Simulation summary

ωB97X-D3(BJ) run on gaseous SnMe3(NC4H8)⁺, doublet, cation of: trimethyl(pyrrolidino)tin finished: zero-point energy = 6.198 eV